Formula  Space group  Theory  Result  expt.
Tl6SeO12  R-3  DFT (r2SCAN)  interband ε2 (0.5 eV) 2.2; interband ε2 (0.75 eV) 0.82; interband ε2 (1 eV) 0.67; interband ε2 (1.25 eV) 1.5; interband ε2 (1.5 eV) 1.8; interband ε2 (2 eV) 2.1  -
rhombohedral Rb3In3SnO8  R-3m  r2SCAN shifted to the HSE06 gap  refractive index at 589 nm (across c) 1.89; refractive index at 589 nm (along c) 1.81  -
Cu6Au5Zn  Immm  DFT (r2SCAN)  wavelength (dip in reflectance) 390 nm; reflectance (dip in reflectance) 43 %  -
tetragonal Sr5In2Ge  I4/mcm  DFT (r2SCAN)  mean Bader charge (Sr) 1.21 e; mean Bader charge (In) -1.72 e; mean Bader charge (Ge) -2.60 e  -
LaGdS2  R-3m  DFT (r2SCAN)  electrons per atom (filled shells, La 5d) 2.2; electrons per atom (filled shells, La 4f) 0.2; band centre from the Fermi level (filled shells, La 4f) -2.44 eV; electrons per atom (filled shells, Gd 5d) 2.1; electrons per atom (filled shells, Gd 4f) 7.1; band centre from the Fermi level (filled shells, Gd 4f) -6.02 eV  -
cubic Pd6AuBi  Fm-3m  DFT (r2SCAN)  states at Fermi level with spin-orbit coupling 0.53 per eV per atom  -
LiHfON  P4/mmm  DFT (r2SCAN)  electron density of states mass 0.29 m_e; effective density of conduction states at 300 K 3.9e+18 per cm³; distance to the next conduction band 4.81 eV; hole mass 0.22 m_e; hole density of states mass 0.62 m_e; effective density of valence states at 300 K 1.2e+19 per cm³  -
monoclinic FrPuSbO6  C2/m  r2SCAN shifted to the HSE06 gap  theoretical onset above band gap 0.37 eV; onset of direct absorption at 10 per μm 3.16 eV; direct absorption at 589 nm 0.032 per μm; efficiency of an ideal solar cell 0.5 μm thick by direct absorption 10.6 %  -
rhombohedral Ca2RuAl3  R-3m  DFT (r2SCAN)  field gradient Vzz (Ca) 1.71 ×10²¹ V/m²; field gradient's asymmetry (Ca) 0.00; quadrupole coupling size (Ca) 1.69 MHz; highest NQR line (Ca) 0.362 MHz; field gradient Vzz (Ru) 0.47 ×10²¹ V/m²; field gradient's asymmetry (Ru) 0.00  -
monoclinic Re3Se4Br  P2_1/c  hybrid DFT (HSE06)  theoretical band gap 2.17 eV  -
orthorhombic SrMgInAl2  Imm2  DFT (r2SCAN)  resistivity times mean free path along worst axis 49.8 ×10⁻¹⁶ Ω m²  -
B8 BeSe  -  DFT (r2SCAN)  theoretical least direct gap 3.00 eV  BeSe (zincblende, F-43m): smallest direct gap = 5.5 eV (direct gap at zone centre)
LaYIn2Se4  P2/m  r2SCAN+rVV10  bulk over shear modulus 1.81; longitudinal sound speed 3.59 km/s; transverse sound speed 2.03 km/s; mean sound speed 2.25 km/s; Debye temperature 217 K; minimum lattice thermal conductivity 0.44 W/(m K)  -
rhombohedral Li8HgGa2  R-3m  DFT (r2SCAN)  electrons per atom (filled shells, Hg 5d) 10; band centre from the Fermi level (filled shells, Hg 5d) -7.60 eV; electrons per atom (filled shells, Ga 4s) 1.4; band centre from the Fermi level (filled shells, Ga 4s) -5.93 eV; electrons per atom (filled shells, Ga 4p) 3.0; band centre from the Fermi level (filled shells, Ga 4p) -1.56 eV  -
orthorhombic Zn2GaO2N  Cmc2_1  DFT (r2SCAN)  quadrupole coupling size (Ga) 33.1 MHz; highest NQR line (Ga) 17.6 MHz; field gradient Vzz (O) 1.92 ×10²¹ V/m²; field gradient's asymmetry (O) 0.15; quadrupole coupling size (O) 1.19 MHz; highest NQR line (O) 0.356 MHz  -
triclinic K4(O2)F6  P-1  r2SCAN shifted to the HSE06 gap  refractive index at 589 nm (at 57° from a) 1.25; refractive index at 589 nm (at 27° from c) 2.26; refractive index at 589 nm (at 39° from a) 2.68  -
LaPt4Sn12  Im-3  DFT (r2SCAN)  wavelength (dip in reflectance) 670 nm; reflectance (dip in reflectance) 54 %  -
orthorhombic HfNiRhCu  Pmmm  DFT (r2SCAN)  unscreened plasma energy of free electrons 2.78 eV; least unscreened plasma energy over polarisations 2.60 eV; lowest plasmon 15.43 eV; sunlight absorbed by an opaque piece 42 %; daylight through a 10 nm film 10 %; width of hyperbolic range 0.00 eV  -
AcH2I  P-3m1  r2SCAN+rVV10 shifted to the HSE06 gap  onset of direct absorption at 1 per μm 4.08 eV; theoretical onset above band gap 0.57 eV; onset of direct absorption at 10 per μm 4.26 eV; direct absorption at 589 nm 0.00 per μm; efficiency of an ideal solar cell 0.5 μm thick by direct absorption 0.0 %  -
Ag3Zn  I4/mmm  DFT (r2SCAN)  electrons per atom (filled shells, Ag 4d) 9.9; band centre from the Fermi level (filled shells, Ag 4d) -5.04 eV; electrons per atom (filled shells, Zn 3d) 10; band centre from the Fermi level (filled shells, Zn 3d) -7.71 eV  -
monoclinic Bi14O16(SO2)(SO4)4  C2  DFT (r2SCAN)  electrons per atom (filled shells, O 2p) 4.9; band centre from the valence band top (filled shells, O 2p) -4.77 eV  -
orthorhombic BaSr3Pt  Cmc2_1  r2SCAN+rVV10  electrons per atom (filled shells, Ba 5p) 6.0; band centre from the Fermi level (filled shells, Ba 5p) -14.55 eV; electrons per atom (filled shells, Pt 5d) 9.6; band centre from the Fermi level (filled shells, Pt 5d) -3.17 eV  -
monoclinic Tl3MnAl2Te6  C2/m  r2SCAN+rVV10  resistivity times mean free path along worst axis 55.6 ×10⁻¹⁶ Ω m²; spin polarisation of current 32 %  -
monoclinic CaAl2I8  C2/m  r2SCAN+rVV10  bulk modulus 9 GPa  -